Computed values

Q: What does HISS give for Hf on In's site next to a vacancy of Ga in InGaZnO4 (P2/m) (with its cations ordered, on the In site with 6 O neighbours at a mean 2.19 Å, net spin 3 μB at charge +3 and 2 μB at charge +2) (remark: the same atoms are lower as another defect; the spin is unsure; an unsure charge correction; such barriers missed their lab check, and real ones can be far lower)?
A: The Marcus barrier height for electron trapping at the defect with charge +3 is 0.52 eV, the classical hole capture barrier at charge +2 from the configuration coordinate diagram is 0.01 eV and the Marcus-theory energy barrier to hole capture, initial charge +2 is 0.02 eV.

Q: What does transition-state theory on RPBE//r2SCAN+rVV10 give for the etch step HF(g) → F (on 1 In) + H (on 1 O) (HF splitting its H-F bond, starting over In and O) on fluorinated bixbyite In2O3(111) with 10.1 F/nm² (1.78 nm² cell) (remark: not checked against measurements; a higher saddle may lie on the way; the surface has many forms, and lower ones may exist)?
A: The base-10 logarithm of the forward rate per unoccupied site in s⁻¹, from the gas at 1 Torr, 600 °C is 2.0, the log10 of the unimolecular rate constant in s⁻¹ at 25 °C, adsorbed state to transition state is 1.9, the log10 of the unimolecular rate constant in s⁻¹ at 250 °C, adsorbed state to transition state is 6.7 and the log10 of the unimolecular rate constant in s⁻¹ at 600 °C, adsorbed state to transition state is 9.2.

Q: What does r2SCAN+rVV10 on rescaled rev-vdW-DF2 geometries give for substitutional W at the Ni site 4.3 Å below the Al-terminated NiAl(100) surface (remark: the same calculation in rev-vdW-DF2 missed its lab check on pure metals; the clean slab may be magnetic)?
A: The incorporation energy of W in place of Ni with respect to crystalline W and ferromagnetic crystalline Ni is 2.81 eV.

Task: estimate the HSE06 result for the complex formed by Ga-site Be and Ga-site Hf (BeGa–HfGa) in beta-Ga2O3 (C2/m, no. 12) (in its lowest form at each charge) (remark: the supercell may bias an open shell's anisotropy; not checked against measurements).
Answer: shift of the defect formation energy on -1.5% hydrostatic volume change, q = +1, Fermi level pinned at the valence band maximum 22 meV, shift of the defect formation energy on +1.5% hydrostatic volume change, q = +1, Fermi level pinned at the valence band maximum -25 meV, formation enthalpy change of the defect in charge state +1 with -2% equibiaxial strain in the (001) plane, Fermi energy at the valence-band edge -17 meV, formation enthalpy change of the defect in charge state +1 with +2% equibiaxial strain in the (001) plane, Fermi energy at the valence-band edge 98 meV, ΔE_f (q = +1, E_F = E_VBM) at -1% strain under uniaxial stress along [100] -4 meV and ΔE_f (q = +1, E_F = E_VBM) at +1% strain under uniaxial stress along [100] 6 meV

Q: What does harmonic transition-state theory on optB88-vdW//rev-vdW-DF2 give for the reaction Pt(MeCp)(CH3)3* + O* → Pt(CH3)3* + cyclo[C(CH3)(O)CHCHCHCH]* on Pt(111) (remark: the same calculation in rev-vdW-DF2 missed its lab check on barriers; only an estimate, as no saddle converged)?
A: The 200 °C forward rate constant per site at unit coverages, log10(k/s⁻¹) is 5.5, the 300 °C forward rate constant per site at unit coverages, log10(k/s⁻¹) is 6.7, the 400 °C forward rate constant per site at unit coverages, log10(k/s⁻¹) is 7.6 and the log₁₀(k_−1/s⁻¹), reverse step, per site with θ = 1 for each reacting adsorbate, T = 300 °C is -10.3.

Task: estimate the r²SCAN result for the complex formed by La-site Al and La-site Ge (AlLa–GeLa) in hexagonal La2O3 (P-3m1, no. 164) (charge -3, atom: Al with 4 O at 1.76 to 1.80 Å, part of the defect).
Answer: ground-state partial charge on aluminum from Bader analysis 2.46 e

Q: What does HSE06+rVV10 on r2SCAN+rVV10 geometries give for single In atom on suspended monolayer h-BN with a B monovacancy, 2% biaxial tension applied (remark: the same calculation in r2SCAN+rVV10 missed its lab check)?
A: The most favourable site energy, adatom on the perfect sheet taken as zero is -6.04 eV and the transition-state energy for passing through the sheet, relative to an adatom on the pristine sheet is -5.40 eV.

Q: What does binary-encounter-Bethe (BEB) theory on G0W0 levels//ωB97X-D3(BJ) give for gaseous Pt(CO) (name: carbonylplatinum) (remark: not checked against measurements)?
A: The total ionization cross section at an incident electron energy of 10 eV is 0.341 Å², the total ionization cross section at an incident electron energy of 12 eV is 1.34 Å², the total ionization cross section at an incident electron energy of 15 eV is 2.79 Å², the total ionization cross section at an incident electron energy of 20 eV is 4.96 Å², the total ionization cross section at an incident electron energy of 30 eV is 7.91 Å² and the total ionization cross section at an incident electron energy of 50 eV is 10.2 Å².

Task: estimate the r²SCAN result for the Cl-H pair (Cl on Mo's site and interstitial H) in Mo (Im-3m) (108-site supercell, 2.17 Å apart, sharing no host neighbours, H beside 3 Mo) (remark: not checked against measurements).
Answer: binding energy E_b (positive values indicate an attractive interaction) 0.517 eV

Task: estimate the PBEsol on r2SCAN+rVV10 geometries result for a vacuum-separated Hf0.5Zr0.5O2 (-111) slab containing 6 cation layers and constructed from the monoclinic structure (space group P21/c) (Hf and Zr in alternate planes, with 2 H2O taken up on each face, doped with 2 Y for Hf and 1 O vacancy per 44 Å² cell, dopants in the second cation layer at the face with the higher vacuum level before doping) (remark: not checked against measurements; sensitive to the arrangement of H).
Answer: vacuum-level step of the doped film minus that of the undoped film (each as the originally higher-level face minus the other) -0.14 eV

Q: What does ωB97M-V/SMD//B3LYP-D4 give for Si–Ge bond cleavage in Si(GeH3)3-GeH3 (a cluster model of SiGe) by HF together with H3O⁺ in aqueous solution (3 further explicit waters, etchant at 1 mol/L, its parts already together, direct path with no adduct) (remark: this method missed its lab check; the change with temperature is unreliable; ωB97M-V's barriers for Ge and SiGe are far above those from measured etch rates)?
A: The Δ‡G at 80 °C (greatest increase from the reactants or any preceding local minimum) is 152.9 kJ mol⁻¹ and the log₁₀(k_TST/s⁻¹) per bond (80 °C, [preassociated etchant] = 1 M) is -9.7.

Task: estimate the r2SCAN+rVV10 result for one Cl2 molecule in amorphous SiO2 of ordinary density, built by bond switching (at one cell's bottleneck, in a ring of 7 Si and 7 O atoms, centred 2.54 Å from the nearest atom of the undisturbed glass, closest contact Cl to O 2.61 Å) (remark: the glass is a bond-switching model).
Answer: diffusion jump length λ 3.5 angstrom, largest net host-atom displacement for the hop across the barrier 0.4 angstrom, saddle-point energy of that single hop relative to its higher-energy endpoint (lower-precision settings) 0.66 eV and E_TS − E(deeper site) for that single hop at coarser settings 1.18 eV

Q: What does r2SCAN+rVV10 on rev-vdW-DF2 geometries give for an ordered monolayer of the thiol C10H5F17S (R-SH → RS* + H*, R = 1H,1H,2H,2H-perfluorodecyl, H* on a surface anion) on clean rutile TiO2(110) slab (2.09 molecules per nm², 2 per cell) (remark: this kind of calculation missed its lab check; sensitive to the slab's thickness; such changes were mostly too negative)?
A: The coating-induced vacuum level shift without band bending is -0.04 eV.

Task: estimate the r²SCAN result for O interstitial near the amorphous ZrO2/amorphous Al2O3 interface (1.2 Å into the amorphous Al2O3 from interface 2, bonded to 1 Al + 1 O + 1 Zr at charge 0, bonded to 2 Al + 1 Zr at charge -2) (remark: one site in one model; a metastable level in HSE06; the defect moves or rebonds away from this site; not converged with the cell's size; its depth differs with its charge; the same calculation in HSE06 missed its lab check).
Answer: thermodynamic transition level ε(-1/-2) relative to the valence band maximum of amorphous ZrO2 1.09 eV

Q: What does HSE06-D3(BJ)//r2SCAN+rVV10 give for the reaction Sn (second layer) + Si (top layer) → Sn (top layer) + Si (second layer) (direct exchange between the top two layers; the two bonded atoms swap places directly, with no adatom or vacancy to help) on clean Si(001)-2×1 at an in-plane strain of −1.5% (2.29 nm² cell) (remark: not checked against measurements; a bare dimer is flat rather than buckled in some state; a spin crossing wasn't calculated; a structure isn't fully relaxed; its electronic state is in doubt)?
A: The E_act, greatest rise from an energy minimum to a first-order saddle point is 1.04 eV and the reverse barrier (largest rise from a minimum to a saddle) is 1.49 eV.

Q: What does RPBE on r2SCAN geometries give for Al-site Nb (NbAl) in Ni2Al3 (P-3m1, no. 164) (the lowest of the inequivalent sites, rich limits set by the pure elements or spontaneous vacancies, ignoring other compounds) (remark: not checked against measurements)?
A: The solution energy of Nb under Ni-rich conditions, relative to bulk Nb is 0.58 eV and the solution energy of Nb under Al-rich conditions, relative to bulk Nb is 1.57 eV.